Computed values

formula & system & theory & result \\
\hline
orthorhombic antipolar ZrO2 (space group No. 61, Pbca) containing calcium on 6.25% of its cation sites and charge-balancing oxygen vacancies on 3.12% of its O sites & on a (001) polar-phase template at 0% epitaxial strain, in its own energetically favored orientation, one Zr30Ca2O62 quasirandom configuration & r2SCAN+rVV10 & Q_Bader(Ca), mean 1.59 e; Q_Bader(Zr), mean 2.68 e; Q_Bader(O), mean -1.35 e \\
calcium-doped tetragonal Hf0.75Zr0.25O2 (space group P42/nmc) with Ca on 3.12% of its cation sites and compensating vacancies on 1.56% of its O sites & fully relaxed Hf23Zr8CaO63 supercell, one special quasi-random structure & r2SCAN+rVV10 & Q_Bader(Ca), mean 1.58 e; Q_Bader(Hf), mean 2.74 e; Q_Bader(Zr), mean 2.70 e; Q_Bader(O), mean -1.37 e \\